Computed values

HSE06 on r2SCAN geometries run on amorphous InGaZnO4 generated with a cooling rate of 3 K/ps, O atom (of a hydroxyl; neighbours Ga at 1.96 Å (which has 5 O), In at 2.40 Å (6 O), In at 2.53 Å (4 O), In at 2.57 Å (6 O); H at 1.026 Å; 1.03 Å from the defect) at interstitial H (charge -1; as a hydroxyl; nearest metals In at 2.3 Å, Ga at 2.5 Å, In at 2.5 Å, Ga at 2.8 Å and Zn at 3.0 Å) (remark: such values missed their lab check; a learned potential made the glass; metals trap two of the electrons, and in HSE06 such forms are almost never as stable as charge +1) finished: ¹⁷O quadrupolar coupling constant C_Q = -3.66 MHz, asymmetry parameter η of the electric field gradient tensor = 0.53
r²SCAN run on amorphous mixed oxide of indium, gallium and zinc in the atomic proportions 3:1:2, O atom (bonded to 1 In and 3 Zn; to 2 In and 2 Zn without the defect; 3.75 Å from the defect) at interstitial H (charge +1; as a hydroxyl; nearest metals Zn at 2.2 Å, Ga at 2.5 Å, Ga at 2.8 Å, Zn at 2.8 Å and In at 3.0 Å) (remark: such values missed their lab check; a learned potential made the glass) finished: ¹⁷O quadrupolar coupling constant C_Q = 1.98 MHz, asymmetry parameter η of the electric field gradient tensor = 0.14